Task: estimate the mBEEF result for NbMo3S8 [Cm] (remark: doubtful: it includes the strain energy of another functional's geometry).
Answer: formation enthalpy -0.88 eV/atom

Task: estimate the HSE06 hybrid DFT result for CsGaSe₂ [No. 15].
Answer: formation enthalpy -1.12 eV/atom

Task: estimate the HSE06 hybrid DFT result for Ta₅Nb₂MoC₈ [No. 6] (remark: doubtful: it includes the strain energy of another functional's geometry).
Answer: formation enthalpy -0.24 eV/atom

Q: What does DFT (PBEsol) give for MoNiAs [No. 189]?
A: The formation enthalpy is -0.27 eV/atom.

Task: estimate the r2SCAN meta-GGA result for GaNbO4 [P2/c].
Answer: formation enthalpy -2.61 eV/atom

Q: What does r2SCAN+rVV10 give for Ba₂LaRh [No. 129]?
A: The formation enthalpy is -0.33 eV/atom.

Task: estimate the BEEF-vdW result for PtGe₂ [No. 58] (remark: doubtful: it includes the strain energy of another functional's geometry).
Answer: formation enthalpy -0.26 eV/atom

Task: estimate the DFT (PBEsol) result for ordered Ga₀.₆Al₀.₄As₀.₈Sb₀.₂ [No. 8].
Answer: formation enthalpy -0.30 eV/atom

Task: estimate the r2SCAN meta-GGA result for Pb2SeTe [P4/nmm].
Answer: formation enthalpy -0.57 eV/atom

Q: What does MACE-MPA-0 (machine-learned potential) give for a two-dimensional crystal of VPtS₂Se₂ [No. 12] (1L) (remark: doubtful: it includes the strain energy of another functional's geometry)?
A: The formation enthalpy is -0.54 eV/atom.

Task: estimate the rev-vdW-DF2 result for InBi₄Te₇ [No. 164] (remark: doubtful: it includes the strain energy of another functional's geometry).
Answer: formation enthalpy -0.23 eV/atom

Q: What does DFT-LDA give for Mg₂Y₂AgAu₃ [No. 107] (remark: doubtful: it includes the strain energy of another functional's geometry)?
A: The formation enthalpy is -0.64 eV/atom.

Task: estimate the r2SCAN+SOC result for Mg₂CdSe₃ [No. 9] (remark: doubtful: it includes the strain energy of another functional's geometry).
Answer: formation enthalpy -1.23 eV/atom

Task: estimate the HSE06 hybrid DFT result for Cs₂CeI₅Br [No. 8].
Answer: formation enthalpy -1.68 eV/atom

Q: What does PET-MAD-S 1.6 (machine-learned potential) give for Ag₃Cd₂HgP₃S₁₂ [No. 5]?
A: The formation enthalpy is -0.41 eV/atom.

Task: estimate the DFT (PBEsol) result for Nb2CN [Imm2] (remark: doubtful: it relaxed to a cell whose proportions differ from the given one's by over 8%).
Answer: formation enthalpy -0.83 eV/atom

Task: estimate the DFT (PBEsol) result for Nb2Zr2B3 [C2/m].
Answer: formation enthalpy -0.50 eV/atom

Task: estimate the r2SCAN+rVV10 result for a two-dimensional crystal of Zr₃NbS₈ [No. 166] (1L).
Answer: formation enthalpy -1.62 eV/atom

Task: estimate the PET-OMat-S (machine-learned potential) result for TiTa₅Ge₃ [No. 146].
Answer: formation enthalpy 0.04 eV/atom

Q: What does optB88-vdW give for ordered SnSe₁.₅Te₀.₅ [No. 6] (remark: doubtful: it includes the strain energy of another functional's geometry)?
A: The formation enthalpy is -0.24 eV/atom.

Q: What does DFT (PBEsol) give for VCr [Imma]?
A: The formation enthalpy is -0.09 eV/atom.

Task: estimate the DFT-LDA result for Na₂TiO₃ [No. 15] (remark: doubtful: it includes the strain energy of another functional's geometry).
Answer: formation enthalpy -2.71 eV/atom
In the lab, Na2TiO3 (phase not stated) shows a formation enthalpy of -1551.6 kJ/mol (298.15 K).

Q: What does DFT (PBEsol) give for Ti₄AgC₃ [No. 194]?
A: The formation enthalpy is -0.75 eV/atom.

Task: estimate the r2SCAN meta-GGA result for Nb₂RuAl₃ [No. 194].
Answer: formation enthalpy -0.54 eV/atom